Simulation summary

[HSE06 + spin-orbit coupling] CaGeF6 in Fm-3m, holes (remark: The holes are so heavy that they may hop rather than move in bands, which the calculation assumes): maximum power factor divided by relaxation time at room temperature = 27 ×10¹⁰ W/(m K² s), maximum power factor divided by relaxation time at 600 K = 30 ×10¹⁰ W/(m K² s), maximum power factor divided by relaxation time at 900 K = 29 ×10¹⁰ W/(m K² s)